Computed values

Crystal; Symmetry; Functional; Result
Ti7Mn8Ga; R3m; r2SCAN+DMFT at 600 K with a fixed double counting, paramagnetic; "paramagnet's gap by DMFT 0.0 eV; mass enhancement by DMFT 1.46; electronic heat capacity coefficient γ by DMFT, per formula unit 73.5 mJ/(mol K²); largest instantaneous local moment along one axis by DMFT 2.40 μB; paramagnet's largest lasting local moment along one axis by DMFT 0.84 μB"
K2C2N8·2H2O; P21/c; r2SCAN+rVV10; volume 11.4 Å³ per atom
ZnMnO2; I-42d; r2SCAN+U; formation energy -1.82 eV per atom
Mn2Fe; I4/mmm; r2SCAN; net magnetic moment 0.00 μB per atom